First-principles data

## Sc(Me-amd)Cp2 adsorbed on Al/Sc-terminated Al3Sc(111) precovered with 3.4 C2H5 per nm², 2.03 nm² cell, Me-amd: N,N'-dimethylacetamidinate
r2SCAN+rVV10//rev-vdW-DF2 results
remark: the same calculation in rev-vdW-DF2 missed its lab check on clean surfaces
surface binding energy of the adsorbate, E$_b$ (negative if bound): -0.84 eV